Calculated properties

Crystal; Symmetry; Theory; Remark; Heat of formation [eV/atom]
W2C3; Imm2, No. 44; AM05; doubtful: it includes the strain energy of another functional's geometry; 0.74